First-principles data

## rhombohedral AlLaO₃, strontium substituting for lanthanum complexed with hafnium substituting for aluminum, most stable geometry for each charge state
HSE06 results
remark: rough, as the host's stress is far from linear; the supercell may bias an open shell's anisotropy; not checked against measurements
transition level above the valence band top at a hydrostatic volume change of -1.5% (+2/+1): 0.017 eV
transition level above the valence band top at a hydrostatic volume change of +1.5% (+2/+1): 0.057 eV
transition level above the valence band top at +2% biaxial strain in the (001) plane (+2/+1): 0.070 eV
transition level above the valence band top at +1% strain under uniaxial stress along [100] in the most favourable orientation (+2/+1): 0.012 eV

## alpha-Al2O3 [R-3c], Ca on Al's site next to interstitial Cu, in its lowest form at each charge
HSE06 results
remark: the supercell may bias an open shell's anisotropy; not checked against measurements
transition level above the valence band top at a hydrostatic volume change of -1.5% (+1/0): 3.114 eV
transition level above the valence band top at a hydrostatic volume change of +1.5% (+1/0): 3.176 eV
transition level above the valence band top at -2% biaxial strain in the (001) plane (+1/0): 3.274 eV
transition level above the valence band top at +2% biaxial strain in the (001) plane (+1/0): 2.773 eV
transition level above the valence band top at -1% strain under uniaxial stress along [100] in the most favourable orientation (+1/0): 3.180 eV
transition level above the valence band top at +1% strain under uniaxial stress along [100] in the most favourable orientation (+1/0): 3.092 eV

## Si, substitutional sulfur complexed with substitutional sulfur, most stable geometry for each charge state
HSE06 results
transition level above the valence band top at a hydrostatic volume change of -1.5% (+2/+1): 0.769 eV
transition level above the valence band top at a hydrostatic volume change of +1.5% (+2/+1): 0.797 eV
transition level above the valence band top at -2% biaxial strain in the (001) plane in the most favourable orientation (+2/+1): 0.617 eV
transition level above the valence band top at +2% biaxial strain in the (001) plane in the most favourable orientation (+2/+1): 0.580 eV
transition level above the valence band top at -1% strain under uniaxial stress along [110] in the most favourable orientation (+2/+1): 0.714 eV
transition level above the valence band top at +1% strain under uniaxial stress along [110] in the most favourable orientation (+2/+1): 0.771 eV

## cubic BAs [No. 216], iron substituting for boron, most stable geometry for each charge state
HSE06 results
remark: the spin is unsure; not checked against measurements
transition level above the valence band top at a hydrostatic volume change of -1.5% (0/-1): 0.537 eV
transition level above the valence band top at a hydrostatic volume change of +1.5% (0/-1): 0.546 eV
transition level above the valence band top at -2% biaxial strain in the (001) plane in the most favourable orientation (0/-1): 0.382 eV
transition level above the valence band top at +2% biaxial strain in the (001) plane in the most favourable orientation (0/-1): 0.330 eV
transition level above the valence band top at -1% strain under uniaxial stress along [110] in the most favourable orientation (0/-1): 0.460 eV
transition level above the valence band top at +1% strain under uniaxial stress along [110] in the most favourable orientation (0/-1): 0.492 eV

## gallium phosphide (GaP), gold substituting for gallium, most stable geometry for each charge state
HSE06 results
remark: the spin is unsure; not checked against measurements
transition level above the valence band top at a hydrostatic volume change of -1.5% (0/-1): 0.554 eV
transition level above the valence band top at a hydrostatic volume change of +1.5% (0/-1): 0.558 eV
transition level above the valence band top at -2% biaxial strain in the (001) plane in the most favourable orientation (0/-1): 0.527 eV
transition level above the valence band top at +2% biaxial strain in the (001) plane in the most favourable orientation (0/-1): 0.357 eV
transition level above the valence band top at -1% strain under uniaxial stress along [110] in the most favourable orientation (0/-1): 0.471 eV
transition level above the valence band top at +1% strain under uniaxial stress along [110] in the most favourable orientation (0/-1): 0.543 eV

## c-In₂O₃, oxygen self-interstitial complexed with zirconium substituting for indium, most stable geometry for each charge state
HSE06 results
remark: the pair may not be bound; the supercell may bias an open shell's anisotropy; not checked against measurements
transition level above the valence band top at a hydrostatic volume change of -1.5% (+2/+1): 0.246 eV
transition level above the valence band top at a hydrostatic volume change of +1.5% (+2/+1): 0.347 eV
transition level above the valence band top at -2% biaxial strain in the (001) plane in the most favourable orientation (+2/+1): 0.213 eV
transition level above the valence band top at +2% biaxial strain in the (001) plane in the most favourable orientation (+2/+1): 0.349 eV
transition level above the valence band top at -1% strain under uniaxial stress along [110] in the most favourable orientation (+2/+1): 0.284 eV
transition level above the valence band top at +1% strain under uniaxial stress along [110] in the most favourable orientation (+2/+1): 0.311 eV

## 4H-SiC, nitrogen substituting for carbon complexed with antisite carbon on the silicon sublattice, most stable geometry for each charge state
HSE06 results
remark: not checked against measurements
transition level above the valence band top at a hydrostatic volume change of -1.5% (+1/0): 1.775 eV
transition level above the valence band top at a hydrostatic volume change of +1.5% (+1/0): 1.725 eV
transition level above the valence band top at -2% biaxial strain in the (001) plane (+1/0): 1.747 eV
transition level above the valence band top at +2% biaxial strain in the (001) plane (+1/0): 1.594 eV
transition level above the valence band top at -1% strain under uniaxial stress along [100] in the most favourable orientation (+1/0): 1.680 eV
transition level above the valence band top at +1% strain under uniaxial stress along [100] in the most favourable orientation (+1/0): 1.692 eV

## gallium nitride (GaN), scandium substituting for gallium complexed with boron substituting for gallium, most stable geometry for each charge state
HSE06 results
remark: not checked against measurements
transition level above the valence band top at a hydrostatic volume change of -1.5% (+1/0): 0.294 eV
transition level above the valence band top at a hydrostatic volume change of +1.5% (+1/0): 0.565 eV
transition level above the valence band top at -2% biaxial strain in the (001) plane (+1/0): 0.026 eV
transition level above the valence band top at +2% biaxial strain in the (001) plane (+1/0): 0.702 eV
transition level above the valence band top at -1% strain under uniaxial stress along [100] in the most favourable orientation (+1/0): 0.388 eV
transition level above the valence band top at +1% strain under uniaxial stress along [100] in the most favourable orientation (+1/0): 0.499 eV

## diamond-cubic Ge [Fd-3m], S on Ge's site, in its lowest form at each charge
HSE06 results
transition level above the valence band top at a hydrostatic volume change of -1.5% (+2/+1): 0.238 eV
transition level above the valence band top at a hydrostatic volume change of +1.5% (+2/+1): 0.221 eV
transition level above the valence band top at -2% biaxial strain in the (001) plane in the most favourable orientation (+2/+1): 0.131 eV
transition level above the valence band top at +2% biaxial strain in the (001) plane in the most favourable orientation (+2/+1): 0.027 eV
transition level above the valence band top at -1% strain under uniaxial stress along [110] in the most favourable orientation (+2/+1): 0.159 eV
transition level above the valence band top at +1% strain under uniaxial stress along [110] in the most favourable orientation (+2/+1): 0.175 eV

## baddeleyite (ZrO₂), gallium substituting for zirconium complexed with carbon substituting for oxygen, most stable geometry for each charge state
HSE06 results
remark: its two charges lie on unlike sites or axes; not checked against measurements
transition level above the valence band top at a hydrostatic volume change of -1.5% (+1/-3): 3.535 eV
transition level above the valence band top at a hydrostatic volume change of +1.5% (+1/-3): 3.463 eV
transition level above the valence band top at -2% biaxial strain in the (001) plane (+1/-3): 3.538 eV
transition level above the valence band top at +2% biaxial strain in the (001) plane (+1/-3): 3.478 eV
transition level above the valence band top at -1% strain under uniaxial stress along [100] (+1/-3): 3.512 eV
transition level above the valence band top at +1% strain under uniaxial stress along [100] (+1/-3): 3.469 eV

## alpha-quartz SiO2 [P3221], Al on Si's site next to F on O's site, in its lowest form at each charge
HSE06 results
remark: the supercell may bias an open shell's anisotropy; not checked against measurements
transition level above the valence band top at a hydrostatic volume change of -1.5% (+1/0): 0.103 eV
transition level above the valence band top at a hydrostatic volume change of +1.5% (+1/0): 0.104 eV
transition level above the valence band top at -2% biaxial strain in the (001) plane (+1/0): 0.090 eV
transition level above the valence band top at +2% biaxial strain in the (001) plane (+1/0): 0.099 eV
transition level above the valence band top at -1% strain under uniaxial stress along [100] in the most favourable orientation (+1/0): 0.113 eV
transition level above the valence band top at +1% strain under uniaxial stress along [100] in the most favourable orientation (+1/0): 0.107 eV

## rutile SnO₂, niobium substituting for tin complexed with aluminum substituting for tin, most stable geometry for each charge state
HSE06 results
remark: the supercell may bias an open shell's anisotropy; not checked against measurements
transition level above the valence band top at a hydrostatic volume change of -1.5% (+1/0): 0.361 eV
transition level above the valence band top at a hydrostatic volume change of +1.5% (+1/0): 0.406 eV
transition level above the valence band top at -2% biaxial strain in the (001) plane (+1/0): 0.357 eV
transition level above the valence band top at +2% biaxial strain in the (001) plane (+1/0): 0.420 eV
transition level above the valence band top at -1% strain under uniaxial stress along [100] (+1/0): 0.383 eV
transition level above the valence band top at +1% strain under uniaxial stress along [100] (+1/0): 0.388 eV

## Si2N2O [Cmc21], C on N's site next to a vacancy of O, in its lowest form at each charge
HSE06 results
remark: the supercell may bias an open shell's anisotropy; not checked against measurements
transition level above the valence band top at a hydrostatic volume change of -1.5% (0/-1): 2.694 eV
transition level above the valence band top at a hydrostatic volume change of +1.5% (0/-1): 2.625 eV
transition level above the valence band top at -2% biaxial strain in the (001) plane (0/-1): 2.786 eV
transition level above the valence band top at +2% biaxial strain in the (001) plane (0/-1): 2.587 eV
transition level above the valence band top at -1% strain under uniaxial stress along [100] (0/-1): 2.674 eV
transition level above the valence band top at +1% strain under uniaxial stress along [100] (0/-1): 2.634 eV

## polar orthorhombic HfO₂ [No. 29], silicon substituting for hafnium complexed with scandium substituting for hafnium, most stable geometry for each charge state
HSE06 results
remark: the supercell may bias an open shell's anisotropy; not checked against measurements
transition level above the valence band top at a hydrostatic volume change of -1.5% (-1/-2): 5.183 eV
transition level above the valence band top at a hydrostatic volume change of +1.5% (-1/-2): 4.904 eV
transition level above the valence band top at -2% biaxial strain in the (001) plane (-1/-2): 5.419 eV
transition level above the valence band top at +2% biaxial strain in the (001) plane (-1/-2): 4.826 eV
transition level above the valence band top at -1% strain under uniaxial stress along [100] (-1/-2): 5.037 eV
transition level above the valence band top at +1% strain under uniaxial stress along [100] (-1/-2): 5.016 eV